Formula & Symmetry & Method & Remark & ΔEf [eV per atom] \\
\hline
In₂Sc₂YN₅ & Imm2, no. 44 & r2SCAN+SOC & doubtful: it includes the strain energy of another functional's geometry & -1.21 \\